Simulation summary

Compound; Space group; System; Method; Remark; Result
LaBiCu2O2S2; No. 99; La-site Zr; r²SCAN with HSE06 band edges; -; "trap level Et − Ev (+/0) 1.42 eV; donor ionization energy (+/0) 0.00 eV"
Sn5O2(PO4)2; P-1; (110) surface, ending in O over Sn; r2SCAN meta-GGA; -; calculated band gap at the surface 2.78 eV
Zn0.625Mg0.375GeO3; R-3; random alloy; r2SCAN meta-GGA; -; cell volume per atom 10 Å3/atom
BaSrTa2O7; No. 71; (100) slab, BaSrTa2O7-terminated, with BaSrTa2O7 beneath, from the bulk band edges; HSE06 hybrid DFT; -; ionisation energy 6.2 eV
Na2Ba2UO2S4; No. 2; Na-site Mg; r²SCAN with HSE06 band edges; further charges may be stable; "trap level Et − Ev (+/0) 1.71 eV; donor ionization energy (+/0) 0.85 eV"
MgMo2Si2; No. 127; (100) slab, Si-terminated, with Mo beneath; r2SCAN meta-GGA; -; WF 4.5 eV
rhombohedral diindium trioxide; -; In-site Cr, growth conditions most conducive to defect formation; r²SCAN with HSE06 band edges; -; "charge-state +3 formation energy (EF at the VB maximum) -3.66 eV; charge-state +2 formation energy (EF at the VB maximum) -2.71 eV; charge-state +1 formation energy (EF at the VB maximum) -1.41 eV; charge-state 0 formation energy (EF at the VB maximum) 0.46 eV"
ZnBeTe2; No. 31; Zn-site Al; r²SCAN+rVV10 with HSE06 band edges; -; "trap level Et − Ev (+/-) 2.22 eV; trap depth Ec − Et (+/-) 0.41 eV"
La2Ru2Ga3; P-1; (001) surface, ending in Ga over La; r2SCAN meta-GGA; -; outward shift δz of outer Ga atoms with respect to mid-slab -0.29 Å
3C-SiC; F-43m; Sc on Si's site, in the growth that favours it most; r²SCAN with HSE06 band edges; further charges may be stable; "charge-state 0 formation energy (EF at the VB maximum) 3.79 eV; charge-state -1 formation energy (EF at the VB maximum) 4.48 eV"
YSbS3; No. 11; S interstitial, growth conditions most conducive to defect formation; r²SCAN+rVV10 with HSE06 band edges; further charges may be stable; "charge-state 0 formation energy (EF at the VB maximum) 1.81 eV; charge-state -2 formation energy (EF at the VB maximum) 2.92 eV"
NiS3O9; No. 9; (010) slab, terminated by a half layer of Ni, with O beneath; r²SCAN+U; -; surface energy γ 0.3 J/m²